Simulation summary

interstitial O at the Σ3 (112)[1-10] symmetric tilt grain boundary in diamond-cubic Si, most stable site, charge 0, one solute atom per 1.45 nm² by DFT (r2SCAN) → solute-to-nearest-Si distance for the O solute 1.64 Å, Bader charge of the oxygen solute -1.70 e, Voronoi volume VV of solute O 22.4 Å³